| formula | space group | system | functional | remark | ΔE_sub [eV] |
|---|---|---|---|---|---|
| rhombohedral Al4IrPd3 | R3 | Pt at the Ir position, substituted fraction x = 1/4 | r2SCAN+SOC | doubtful: it includes the strain energy of another functional's geometry | -0.6 |
| orthorhombic Ga2InP3 | Pmn21 | C at the P position (next to 1 Ga and 3 In), substituted fraction x = 1/12 | DFT-r2SCAN | - | 2.9 |